Computed values

stannite Cu₂CdSnTe₄(101)/trigonal GeO₂(10-10) was studied in r²SCAN+rVV10 with HSE06 band edges, where its valence-band offset (Cu₂CdSnTe₄ minus GeO₂) equals 4.92 eV and its conduction-band offset (Cu₂CdSnTe₄ minus GeO₂) equals -0.07 eV.

orthorhombic FeSe₂(101)/tetragonal CuAlSe₂(101) was studied in r²SCAN+rVV10 with HSE06 band edges, where its valence-band offset (FeSe₂ minus CuAlSe₂) equals 0.22 eV and its conduction-band offset (FeSe₂ minus CuAlSe₂) equals -0.54 eV.

Within r²SCAN+rVV10, cubic Ge(100)/tetragonal Si₃Ge(110) [diamond structure (100)], lattice match 2 (remark: not checked against measurements) is found to have a valence-band offset (Ge minus Si₃Ge) of 0.48 eV and a conduction-band offset (Ge minus Si₃Ge) of 0.38 eV.

Within HSE06, cubic InSb(100)/chalcopyrite ZnSnSb₂(100), lattice match 3 (remark: not checked against measurements) is found to have a valence-band offset (InSb minus ZnSnSb₂) of -0.07 eV and a conduction-band offset (InSb minus ZnSnSb₂) of -0.35 eV.

hexagonal GaS(0001)/orthorhombic Cd₂GeAs₄(100) was studied in r²SCAN+rVV10 with HSE06 band edges, where its valence-band offset (GaS minus Cd₂GeAs₄) equals -1.21 eV and its conduction-band offset (GaS minus Cd₂GeAs₄) equals 0.33 eV.

P3221 SiO2(01-11) on Fd-3m ZnAl2S4(100) was studied in r²SCAN+rVV10 with HSE06 band edges (remark: this method missed its lab check), where its valence-band offset (SiO₂ minus ZnAl₂S₄) equals -2.26 eV and its conduction-band offset (SiO₂ minus ZnAl₂S₄) equals 2.19 eV.

Within r²SCAN+rVV10 with HSE06 band edges, cubic Ca₃BiN(110)/orthorhombic antiperovskite Sr₃SiO(100) (remark: this method missed its lab check) is found to have a valence-band offset (Ca₃BiN minus Sr₃SiO) of 0.12 eV.

Within r²SCAN+rVV10 with HSE06 band edges, tetragonal BaO₂(001)/rhombohedral Bi₂Te₃(0001) is found to have a valence-band offset (BaO₂ minus Bi₂Te₃) of -0.40 eV and a conduction-band offset (BaO₂ minus Bi₂Te₃) of 3.37 eV.

Within r²SCAN+rVV10 with HSE06 band edges, orthorhombic PbZrO₃(011)/trigonal GeO₂(10-10) is found to have a valence-band offset (PbZrO₃ minus GeO₂) of 2.02 eV and a conduction-band offset (PbZrO₃ minus GeO₂) of 0.05 eV.

Within r²SCAN+rVV10 with HSE06 band edges, tetragonal BaTiO₃(100)/tetragonal BaSrTi₂O₆(110) [perovskite (100)] is found to have a valence-band offset (BaTiO₃ minus BaSrTi₂O₆) of 0.01 eV and a conduction-band offset (BaTiO₃ minus BaSrTi₂O₆) of -0.01 eV.

Within r²SCAN+rVV10 with dielectric-dependent hybrid r²SCAN band edges, tetragonal ZnGeAs₂(101)/tetragonal AgInS₂(101), lattice match 2 (remark: this method missed its lab check) is found to have a valence-band offset (ZnGeAs₂ minus AgInS₂) of 0.76 eV and a conduction-band offset (ZnGeAs₂ minus AgInS₂) of -0.02 eV.

tetragonal MgSiAs₂(001)/cubic InP(100), lattice match 2 was studied in r²SCAN+rVV10 with HSE06 band edges (remark: not checked against measurements), where its valence-band offset (MgSiAs₂ minus InP) equals 0.08 eV.

Pm-3m Ca3BiN(100) on I4/mmm Ca4As2O(001) was studied in r²SCAN+rVV10 with HSE06 band edges (remark: this method missed its lab check), where its valence-band offset (Ca₃BiN minus Ca₄As₂O) equals 0.90 eV.

Within r²SCAN+rVV10 with HSE06 band edges, spinel MgIn₂S₄(100)/tetragonal NiSi₃P₄(100) (remark: this method missed its lab check) is found to have a valence-band offset (MgIn₂S₄ minus NiSi₃P₄) of -0.80 eV and a conduction-band offset (MgIn₂S₄ minus NiSi₃P₄) of 1.02 eV.

cubic PbSe(100)/tetragonal InGaAs₂(100) [zincblende (110)] was studied in r²SCAN+rVV10 with HSE06 band edges (remark: this method missed its lab check), where its valence-band offset (PbSe minus InGaAs₂) equals 0.06 eV and its conduction-band offset (PbSe minus InGaAs₂) equals -0.35 eV.

Within r²SCAN+rVV10 with HSE06 band edges, cubic BP(111)B/orthorhombic BaPdS₂(110) is found to have a valence-band offset (BP minus BaPdS₂) of 0.58 eV and a conduction-band offset (BP minus BaPdS₂) of 1.32 eV.

Within r²SCAN+rVV10 with HSE06 band edges, hexagonal K₃Sb(0001)/4H SiC(0001)A is found to have a valence-band offset (K₃Sb minus SiC) of 0.22 eV and a conduction-band offset (K₃Sb minus SiC) of -2.05 eV.

I-42d CuAlSe2(101) on I-42d ZnGeP2(101), fit 2 was studied in r²SCAN+rVV10 (remark: this method missed its lab check), where its valence-band offset (CuAlSe₂ minus ZnGeP₂) equals -0.10 eV and its conduction-band offset (CuAlSe₂ minus ZnGeP₂) equals 0.02 eV.

Within r²SCAN+rVV10 with HSE06 band edges, orthorhombic PdSe₂(001)/rhombohedral GeTe(11-20) (remark: this method missed its lab check) is found to have a valence-band offset (PdSe₂ minus GeTe) of -0.28 eV and a conduction-band offset (PdSe₂ minus GeTe) of -0.28 eV.

Within r²SCAN+rVV10 with HSE06 band edges, tetragonal HgCdTe₂(001) [zincblende (100)]/cubic GaN(100) (remark: this method missed its lab check) is found to have a valence-band offset (HgCdTe₂ minus GaN) of 1.62 eV and a conduction-band offset (HgCdTe₂ minus GaN) of -1.00 eV.

P63mc InN(0001)A on Pnma Cd2GeAs4(100) was studied in r²SCAN+rVV10 with HSE06 band edges, where its valence-band offset (InN minus Cd₂GeAs₄) equals -1.04 eV and its conduction-band offset (InN minus Cd₂GeAs₄) equals -1.09 eV.

trigonal Se(10-10)/trigonal GeO₂(10-10) was studied in r²SCAN+rVV10 with HSE06 band edges, where its valence-band offset (Se minus GeO₂) equals 4.31 eV and its conduction-band offset (Se minus GeO₂) equals 0.45 eV.